Calculated properties

crystal & system & theory & remark & result \\
\hline
clean (111) surface of iridium & O atom (in ClMoO2; bonded to Mo, and to Ir of the surface; one of 2 alike) of the adsorbed product of the step MoO2Cl2 → MoO2Cl* + Cl*, adsorption density 0.98 nm⁻² & r²SCAN+rVV10 & the product may have lower forms & bond length O-Mo 1.77 Å; bond length O-Ir (to the surface) 2.10 Å; height above the adsorbate-free surface's top heavy atom 2.2 Å \\
TiO2(110) (rutile, clean surface) & O atom (in ClMoO2; bonded to Mo, and to Ti of the surface) of the adsorbed product of the step MoO2Cl2 → MoO2Cl* + Cl*, adsorption density 0.87 nm⁻² & r²SCAN+rVV10 & the product may have lower forms & bond length O-Mo 1.82 Å; bond length O-Ti (to the surface) 1.95 Å; height above the adsorbate-free surface's top heavy atom 0.7 Å \\
surface-hydroxylated m-HfO2(-111) (2.3 OH_t and 2.3 OH_br per nm²) & O atom (in HMoO3; bonded to Mo, and to Hf of the surface; one of 2 alike) of the adsorbed product of the step O-MoO2Cl* + H2O → O-MoO2(OH)* + HCl (earlier: MoO2Cl2 binds at O-H and loses Cl as HCl), adsorption density 0.76 nm⁻² & r²SCAN+rVV10 & the product may have lower forms & bond length O-Mo 1.79 Å; bond length O-Hf (to the surface) 2.16 Å; height above the adsorbate-free surface's top heavy atom 0.4 Å \\